- monoclinic AgCu₂O₄V (C2/c), (101̄) surface: DFT (r2SCAN) γ_surf 0.4 J/m²
- cubic BaBiPt (F4̄3m), (210) surface: r2SCAN+rVV10 (remark: perhaps lowered by a distortion) γ_surf 0.3 J/m²
- hexagonal AsCTh₂ (P6₃/mmc), (101̄2) surface: r2SCAN+rVV10 γ_surf 1.5 J/m²
- LaP3N6 (Pa-3), (110) surface: DFT (r2SCAN) γ_surf 1.6 J/m²
- hexagonal AsPt₂ (P6₃/mmc), (112̄2) surface: DFT (r2SCAN) γ_surf 1.1 J/m²
- AgScHfO4 (Pmc21), (010) surface: DFT (r2SCAN) γ_surf 0.8 J/m²
- monoclinic ordered TiRu₂Sn₀.₄Si₀.₆ (C2/m), (100) surface: r2SCAN+rVV10 γ_surf 3.0 J/m²
- trigonal Ca₇Cd₄Sb₄Te₅ (P3̄m1), (112̄0) surface: r2SCAN+rVV10 γ_surf 0.7 J/m²
- orthorhombic barium sulfate (BaSO₄) (Pnma), (001) surface: DFT (PBEsol) γ_surf 0.3 J/m²
- monoclinic O₁₃Ti₇ (C2/m), (110) surface: DFT (r2SCAN) γ_surf 0.8 J/m²
- C15 Cr₂Ta, (211) surface, without spin polarization: DFT (r2SCAN) γ_surf 3.6 J/m²
- hexagonal Al₆ScZr₇ (P6̄m2), (101̄1) surface: DFT (r2SCAN) γ_surf 1.9 J/m²
- rhombohedral thallium indium diselenide (TlInSe₂) (R3̄m), (101̄1) surface: r2SCAN+rVV10 γ_surf 0.5 J/m²
- tetragonal NbSi₂Zr₂ (P4/mbm), (111) surface: DFT (r2SCAN) γ_surf 2.3 J/m²
- beta-hafnium molybdate (C2/c), (001) surface: DFT (r2SCAN) γ_surf 0.6 J/m²
- monoclinic Er₂IrK₃S₆ (C2/m), (130) surface: DFT (r2SCAN) γ_surf 0.6 J/m²
- orthorhombic Al₃Pd (Cmcm), (112) surface: DFT (r2SCAN) γ_surf 1.1 J/m²
- tetragonal BeReTi₂ (P4/mmm), (102) surface: DFT (r2SCAN) γ_surf 2.6 J/m²
- triclinic Ga₂₄In₇O₄₈Sb (P1), (111̄) surface: DFT (r2SCAN) γ_surf 0.6 J/m²
- trigonal AlScSiTe (P3̄m1), (0001) surface: r2SCAN+rVV10 γ_surf 0.2 J/m²
- AlB2-type TiB2 (P6/mmm), (0001) surface: DFT (PBEsol) γ_surf 4.5 J/m²
- tetragonal LaTh (P4/mmm), (101) surface: DFT (r2SCAN) γ_surf 0.9 J/m²
- triclinic AsBr₂La₈S₈SbSc₈Se₁₂ (P1), (100) surface: DFT (r2SCAN) γ_surf 0.7 J/m²
- tetragonal Ga₄InLiRh₄ (P4/m), (210) surface: r2SCAN+rVV10 γ_surf 1.4 J/m²
- triclinic AgF₈InZr (P1̄), (001) surface: DFT (r2SCAN) γ_surf 0.3 J/m²
- orthorhombic tin dioxide (SnO₂) (Pbcn), (100) surface: r2SCAN+rVV10 γ_surf 1.8 J/m²
- orthorhombic B₄HfNb₃Re₂ (Amm2), (131) surface: DFT (r2SCAN) γ_surf 3.3 J/m²
- orthorhombic BaBiInS₅Sr (Cmc2₁), (021) surface: r2SCAN+rVV10 γ_surf 0.7 J/m²
- orthorhombic copper metavanadate (CuV₂O₆) (Pbam), (201) surface: DFT (r2SCAN) γ_surf 0.5 J/m²
- NaCoTiO4 (Pmmn), (010) surface, no spin: DFT (r2SCAN) γ_surf 0.6 J/m²
- cubic BaHfNaO₆Sb (F4̄3m), (100) surface: DFT (r2SCAN) (remark: may be polar) γ_surf 1.3 J/m²
- orthorhombic BBiHf₇O₃₂Si₇ (Pmm2), (010) surface: r2SCAN+rVV10 γ_surf 1.4 J/m²